Computed values

* Ti₂AlN(0001) on a trigonal La₂O₃(0001) substrate: r²SCAN+rVV10 (remark: this method failed a lab check: work of separation) interface separation energy 2.24 J m-2